r²SCAN gives SrPd₂Ge (Pmmn, No. 59) a permittivity at 633 nm (ε1) of -0.27 and a permittivity at 633 nm (ε2) of 11.
r²SCAN predicts that Pd₂ScO₄ (I4₁/a, No. 88) has a permittivity at 633 nm (ε1) of 5.8 and a permittivity at 633 nm (ε2) of 2.8.
r²SCAN predicts that Sc₄CoCu₂Zn (R3̄m, No. 166) has a permittivity at 633 nm (ε1) of -0.15 and a permittivity at 633 nm (ε2) of 11.
r²SCAN gives Sr2Pt3AgZn4 (P-4m2) a permittivity at 633 nm (ε1) of -10 and a permittivity at 633 nm (ε2) of 17.
r²SCAN gives W₂SiP (P4mm, No. 99) a permittivity at 633 nm (ε1) of 14 and a permittivity at 633 nm (ε2) of 16.
r²SCAN predicts that ZrAg3In (Cmcm) has a permittivity at 633 nm (ε1) of 1.4 and a permittivity at 633 nm (ε2) of 20.
r²SCAN predicts that Nb3Zn3C (Fd-3m) has a permittivity at 633 nm (ε1) of 4.7 and a permittivity at 633 nm (ε2) of 22.
r²SCAN gives Sr₂PtZn₃Ga₄ (P4̄m2, No. 115) a permittivity at 633 nm (ε1) of -12 and a permittivity at 633 nm (ε2) of 14.